Relaxed structures from a DFT study of these cases:
- interstitial S in Pt (Fm-3m)
- a neutral Pt vacancy in Pt (Fm-3m)
- S trapped at a vacancy in Pt (Fm-3m)
- S migration by the interstitial mechanism in Pt (Fm-3m)

They can include metastable forms, forms that only their symmetry keeps from distorting, and reference structures, such as a clean host or a free molecule. Many lattices were held, and may come from another functional. Learned potentials proposed many of the starting structures, and made any amorphous part.

A supercell (108 Pt and 1 S atoms), relaxed in r2SCAN:
109
Lattice="0 0 11.8328 11.8328 0 0 0 11.8328 0" pbc="T T T"
Pt 0.012 0.011 0.012
Pt 5.907 5.906 0.012
Pt 4.175 1.744 1.746
Pt 1.745 4.173 1.746
Pt 11.736 6.015 1.94
Pt 6.017 11.736 1.941
Pt 7.898 1.967 1.968
Pt 11.816 1.974 1.974
Pt 5.937 3.944 1.974
Pt 9.855 3.951 1.967
Pt 3.945 5.934 1.974
Pt 7.894 5.922 1.972
Pt 1.968 7.896 1.967
Pt 5.923 7.893 1.972
Pt 9.838 7.914 1.963
Pt 7.915 9.837 1.964
Pt 3.951 9.855 1.968
Pt 11.83 9.857 1.972
Pt 1.974 11.816 1.975
Pt 9.859 11.828 1.972
S 2.959 2.958 2.958
Pt 5.936 1.974 3.945
Pt 11.816 3.945 3.945
Pt 1.974 5.935 3.944
Pt 9.858 5.922 3.947
Pt 11.83 7.892 3.947
Pt 5.922 9.857 3.947
Pt 3.944 11.816 3.945
Pt 7.894 11.829 3.947
Pt 9.855 1.967 3.951
Pt 7.898 3.95 3.951
Pt 6.015 6.013 3.978
Pt 3.951 7.896 3.95
Pt 7.914 7.913 3.956
Pt 9.839 9.837 3.957
Pt 1.968 9.854 3.951
Pt 11.737 11.736 3.979
Pt 1.745 1.746 4.174
Pt 4.172 4.171 4.173
Pt 5.907 0.012 5.907
Pt 3.944 1.974 5.936
Pt 7.894 1.972 5.923
Pt 1.974 3.945 5.936
Pt 9.859 3.947 5.923
Pt 0.012 5.907 5.908
Pt 7.926 5.941 5.942
Pt 1.973 7.892 5.922
Pt 5.942 7.925 5.941
Pt 9.868 7.883 5.925
Pt 11.81 9.824 5.943
Pt 3.947 9.857 5.922
Pt 7.883 9.868 5.924
Pt 9.826 11.809 5.943
Pt 11.736 1.94 6.016
Pt 6.015 3.977 6.015
Pt 3.979 6.014 6.015
Pt 1.94 11.736 6.015
Pt 1.967 1.967 7.897
Pt 5.923 1.972 7.893
Pt 9.838 1.962 7.915
Pt 11.829 3.947 7.894
Pt 3.951 3.95 7.897
Pt 7.914 3.955 7.914
Pt 1.973 5.922 7.894
Pt 5.942 5.941 7.926
Pt 9.868 5.925 7.884
Pt 3.957 7.913 7.914
Pt 7.898 7.899 7.898
Pt 11.828 7.883 7.884
Pt 1.964 9.837 7.914
Pt 5.924 9.868 7.882
Pt 9.852 9.851 7.899
Pt 3.947 11.829 7.893
Pt 7.883 11.826 7.883
Pt 11.81 11.808 7.926
Pt 7.914 1.962 9.838
Pt 9.838 3.956 9.838
Pt 11.81 5.942 9.826
Pt 1.965 7.914 9.838
Pt 3.957 9.838 9.838
Pt 5.943 11.809 9.825
Pt 3.951 1.967 9.855
Pt 11.829 1.971 9.858
Pt 5.923 3.946 9.858
Pt 1.968 3.95 9.855
Pt 3.948 5.921 9.858
Pt 7.883 5.925 9.868
Pt 5.925 7.883 9.868
Pt 9.852 7.899 9.852
Pt 7.899 9.852 9.851
Pt 11.828 9.867 9.868
Pt 1.972 11.829 9.858
Pt 9.868 11.825 9.868
Pt 6.016 1.94 11.737
Pt 11.736 3.978 11.736
Pt 1.942 6.014 11.736
Pt 3.979 11.736 11.737
Pt 1.974 1.974 11.817
Pt 9.858 1.971 11.829
Pt 3.945 3.943 11.817
Pt 7.894 3.946 11.829
Pt 9.826 5.943 11.809
Pt 3.948 7.893 11.83
Pt 7.883 7.883 11.827
Pt 11.81 7.926 11.809
Pt 5.943 9.825 11.81
Pt 1.973 9.858 11.829
Pt 9.868 9.867 11.826
Pt 7.927 11.808 11.809

A supercell (108 Pt and 1 S atoms), relaxed in r2SCAN:
109
Lattice="0 0 11.8328 11.8328 0 0 0 11.8328 0" pbc="T T T"
S 1.973 1.973 1.972
Pt 4.17 1.971 1.973
Pt 7.889 1.972 1.973
Pt 11.609 1.971 1.972
Pt 5.968 3.989 1.973
Pt 9.811 3.989 1.973
Pt 1.972 4.17 1.973
Pt 7.889 5.945 1.973
Pt 3.989 5.968 1.973
Pt 11.789 5.968 1.973
Pt 1.973 7.888 1.973
Pt 5.946 7.889 1.973
Pt 9.831 7.889 1.973
Pt 3.989 9.811 1.973
Pt 7.889 9.832 1.972
Pt 11.789 9.809 1.972
Pt 1.971 11.608 1.972
Pt 5.968 11.789 1.973
Pt 9.81 11.789 1.973
Pt 5.968 1.972 3.989
Pt 9.811 1.973 3.989
Pt 3.964 3.964 3.964
Pt 7.889 3.961 3.961
Pt 11.814 3.965 3.965
Pt 5.926 5.925 3.957
Pt 9.852 5.926 3.958
Pt 1.973 5.968 3.99
Pt 3.961 7.89 3.961
Pt 7.889 7.889 3.967
Pt 11.817 7.889 3.961
Pt 1.972 9.81 3.989
Pt 5.926 9.853 3.957
Pt 9.852 9.852 3.958
Pt 3.964 11.813 3.965
Pt 7.89 11.817 3.961
Pt 11.812 11.812 3.966
Pt 1.972 1.972 4.17
Pt 7.889 1.973 5.946
Pt 5.926 3.957 5.925
Pt 9.853 3.958 5.926
Pt 3.958 5.926 5.925
Pt 7.889 5.924 5.925
Pt 11.821 5.926 5.926
Pt 1.973 7.889 5.946
Pt 5.925 7.889 5.924
Pt 9.853 7.888 5.925
Pt 3.958 9.853 5.926
Pt 7.889 9.853 5.925
Pt 11.82 9.851 5.927
Pt 5.926 11.821 5.925
Pt 9.852 11.821 5.926
Pt 3.989 1.972 5.968
Pt 11.789 1.973 5.968
Pt 1.973 3.989 5.968
Pt 1.972 11.788 5.968
Pt 1.973 1.972 7.888
Pt 5.946 1.973 7.889
Pt 9.832 1.973 7.889
Pt 3.961 3.961 7.889
Pt 7.888 3.967 7.889
Pt 11.818 3.961 7.889
Pt 1.974 5.946 7.889
Pt 5.924 5.924 7.89
Pt 9.853 5.924 7.889
Pt 3.968 7.889 7.889
Pt 7.888 7.888 7.89
Pt 11.811 7.888 7.889
Pt 1.973 9.831 7.889
Pt 5.925 9.854 7.889
Pt 9.853 9.853 7.889
Pt 3.961 11.817 7.889
Pt 7.889 11.812 7.889
Pt 11.817 11.817 7.889
Pt 3.989 1.972 9.81
Pt 7.889 1.973 9.832
Pt 11.789 1.973 9.809
Pt 1.973 3.989 9.81
Pt 1.973 7.889 9.832
Pt 1.972 11.789 9.809
Pt 5.925 3.957 9.853
Pt 9.853 3.958 9.852
Pt 3.958 5.925 9.853
Pt 7.888 5.924 9.854
Pt 11.822 5.926 9.852
Pt 5.924 7.889 9.854
Pt 9.853 7.888 9.854
Pt 3.958 9.853 9.852
Pt 7.889 9.854 9.854
Pt 11.821 9.852 9.852
Pt 5.926 11.821 9.852
Pt 9.852 11.821 9.852
Pt 1.971 1.971 11.608
Pt 5.968 1.972 11.789
Pt 9.81 1.973 11.789
Pt 3.964 3.964 11.814
Pt 7.89 3.961 11.818
Pt 11.813 3.965 11.813
Pt 5.925 5.925 11.822
Pt 9.852 5.926 11.821
Pt 1.973 5.968 11.789
Pt 3.961 7.89 11.817
Pt 7.888 7.888 11.811
Pt 11.817 7.889 11.817
Pt 1.972 9.81 11.789
Pt 5.926 9.852 11.821
Pt 9.852 9.852 11.821
Pt 3.964 11.813 11.813
Pt 7.89 11.817 11.817
Pt 11.812 11.812 11.812

A supercell (107 Pt and 1 S atoms), relaxed in r2SCAN:
108
Lattice="0 0 11.8328 11.8328 0 0 0 11.8328 0" pbc="T T T"
Pt 3.942 0.018 0
Pt 7.891 0.018 0
Pt 1.945 1.946 0
Pt 9.888 1.945 0
Pt 5.916 1.988 0
Pt -0.001 3.915 0
Pt 3.949 3.949 0
Pt 7.884 3.949 0
Pt 1.979 5.897 0
Pt 5.917 5.911 0
Pt 9.853 5.897 0
Pt 0 7.816 0
Pt 3.943 7.894 0
Pt 7.89 7.894 0
Pt 1.995 9.849 -0.001
Pt 5.916 9.876 0
Pt 9.839 9.85 0.001
S -0.001 11.065 0
Pt 0 1.945 1.944
Pt 1.984 0.024 1.982
Pt 5.916 0.014 1.978
Pt 9.85 0.025 1.984
Pt 3.939 1.975 1.967
Pt 7.894 1.975 1.967
Pt 1.965 3.927 1.965
Pt 5.916 3.945 1.976
Pt 9.868 3.927 1.965
Pt 0 5.897 1.979
Pt 3.945 5.912 1.972
Pt 7.888 5.912 1.972
Pt 1.982 7.872 1.981
Pt 5.916 7.889 1.964
Pt 9.851 7.873 1.981
Pt 0.001 9.85 1.993
Pt 3.952 9.87 1.979
Pt 7.88 9.871 1.98
Pt 0.001 0.017 3.941
Pt 1.966 1.975 3.939
Pt 5.916 1.985 3.943
Pt 9.867 1.975 3.939
Pt 0 3.949 3.949
Pt 3.94 3.945 3.941
Pt 7.893 3.944 3.941
Pt 1.971 5.913 3.945
Pt 5.916 5.915 3.942
Pt 9.861 5.913 3.945
Pt 0 7.895 3.942
Pt 3.945 7.885 3.945
Pt 7.888 7.885 3.945
Pt 5.916 9.852 3.947
Pt 3.963 0.006 3.963
Pt 7.869 0.006 3.963
Pt 1.98 9.87 3.952
Pt 9.853 9.871 3.952
Pt 1.977 0.012 5.917
Pt 5.916 0.006 5.917
Pt 9.856 0.012 5.916
Pt 0 1.986 5.916
Pt 3.942 1.985 5.917
Pt 7.89 1.985 5.916
Pt 1.974 3.945 5.917
Pt 9.858 3.945 5.917
Pt 5.916 3.95 5.917
Pt 0 5.912 5.917
Pt 3.94 5.916 5.917
Pt 7.892 5.915 5.917
Pt 1.964 7.889 5.917
Pt 5.916 7.878 5.917
Pt 9.869 7.89 5.916
Pt 0 9.876 5.916
Pt 3.946 9.852 5.917
Pt 7.886 9.852 5.916
Pt 0 0.017 7.891
Pt 3.963 0.006 7.87
Pt 7.87 0.006 7.87
Pt 1.966 1.975 7.894
Pt 5.916 1.985 7.89
Pt 9.867 1.974 7.894
Pt 0 3.949 7.884
Pt 3.94 3.944 7.892
Pt 7.893 3.944 7.892
Pt 1.971 5.913 7.888
Pt 5.917 5.915 7.891
Pt 9.861 5.913 7.888
Pt -0.001 7.895 7.891
Pt 3.945 7.885 7.888
Pt 7.888 7.885 7.888
Pt 1.979 9.87 7.881
Pt 5.916 9.852 7.886
Pt 9.853 9.871 7.881
Pt 1.981 0.024 9.85
Pt 11.831 9.849 9.839
Pt 5.916 0.014 9.856
Pt 9.851 0.025 9.85
Pt 0 1.946 9.888
Pt 3.939 1.975 9.866
Pt 7.894 1.975 9.866
Pt 1.965 3.927 9.868
Pt 5.916 3.945 9.857
Pt 9.868 3.927 9.868
Pt -0.001 5.897 9.854
Pt 3.945 5.912 9.861
Pt 7.888 5.912 9.861
Pt 1.981 7.872 9.852
Pt 5.917 7.889 9.869
Pt 9.851 7.873 9.852
Pt 3.953 9.871 9.854
Pt 7.88 9.871 9.854

A supercell (107 Pt and 1 S atoms), relaxed in r2SCAN:
108
Lattice="0 0 11.8328 11.8328 0 0 0 11.8328 0" pbc="T T T"
Pt 3.961 0.012 0.011
Pt 7.903 0.002 0.004
Pt 9.895 1.941 0
Pt 1.971 1.985 0.014
Pt 5.927 1.982 0.008
Pt 7.886 3.946 0.009
Pt 11.831 3.932 0.005
Pt 3.959 3.962 0.006
Pt 1.97 5.914 0.008
Pt 5.917 5.912 0.006
Pt 9.85 5.904 0.009
Pt 3.943 7.888 0.008
Pt 7.866 7.87 0.005
Pt 11.821 7.865 0.013
Pt 5.916 9.863 0.006
Pt 9.844 9.855 0.014
Pt 2.012 9.819 0.071
Pt 0.001 1.938 1.939
Pt 9.894 11.83 1.936
Pt 1.972 0.012 1.985
Pt 5.927 0.007 1.981
Pt 3.946 1.972 1.975
Pt 7.909 1.961 1.961
Pt 1.963 3.934 1.972
Pt 5.921 3.941 1.981
Pt 9.87 3.924 1.963
Pt 3.944 5.915 1.979
Pt 7.889 5.911 1.981
Pt 11.826 5.904 1.984
Pt 1.967 7.868 2.005
Pt 5.915 7.888 1.978
Pt 9.858 7.885 1.974
Pt 3.964 9.866 2.004
Pt 7.896 9.869 1.969
Pt 11.819 9.861 1.982
Pt 7.888 0.007 3.945
Pt 11.829 0.002 3.929
Pt 1.962 1.967 3.936
Pt 5.922 1.977 3.942
Pt 9.87 1.96 3.922
Pt 3.945 3.938 3.941
Pt 7.896 3.935 3.937
Pt 11.824 3.944 3.946
Pt 1.975 5.904 3.948
Pt 5.919 5.913 3.946
Pt 9.853 5.911 3.943
Pt 7.892 7.888 3.941
Pt 5.928 9.858 3.948
Pt 9.863 9.87 3.933
Pt 3.96 0.003 3.965
Pt 3.947 7.886 3.954
Pt 11.827 7.874 3.963
Pt 1.966 9.866 3.951
Pt 1.967 0.006 5.916
Pt 5.921 0.005 5.916
Pt 9.851 0.007 5.905
Pt 3.945 1.974 5.916
Pt 7.892 1.977 5.912
Pt 11.824 1.981 5.905
Pt 1.975 3.946 5.903
Pt 5.92 3.942 5.913
Pt 9.853 3.94 5.911
Pt 3.946 5.915 5.916
Pt 7.888 5.912 5.913
Pt 11.826 5.912 5.912
Pt 1.969 7.888 5.918
Pt 5.917 7.888 5.917
Pt 9.855 7.888 5.915
Pt 3.945 9.863 5.92
Pt 7.887 9.859 5.905
Pt 11.824 9.864 5.916
Pt 3.942 0.008 7.891
Pt 7.873 0.004 7.878
Pt 11.818 0.012 7.871
Pt 1.966 2.003 7.867
Pt 5.918 1.975 7.89
Pt 9.86 1.973 7.89
Pt 7.892 3.938 7.888
Pt 3.948 3.95 7.884
Pt 11.828 3.963 7.872
Pt 1.971 5.917 7.885
Pt 5.916 5.914 7.886
Pt 9.855 5.914 7.888
Pt 3.943 7.889 7.888
Pt 7.88 7.885 7.886
Pt 11.823 7.887 7.888
Pt 1.969 9.861 7.885
Pt 5.916 9.863 7.888
Pt 9.828 9.865 7.87
Pt 2.007 0.072 9.823
Pt 11.759 9.815 9.821
Pt 5.917 0.007 9.865
Pt 9.853 0.013 9.867
Pt 3.962 2.003 9.866
Pt 7.899 1.969 9.873
Pt 11.82 1.99 9.861
Pt 5.927 3.945 9.858
Pt 9.863 3.936 9.871
Pt 1.968 3.95 9.865
Pt 3.946 5.917 9.861
Pt 7.883 5.902 9.858
Pt 11.826 5.914 9.864
Pt 1.972 7.881 9.86
Pt 5.914 7.887 9.861
Pt 9.827 7.864 9.866
Pt 3.947 9.862 9.861
Pt 7.883 9.865 9.867
S 0.45 11.374 11.379
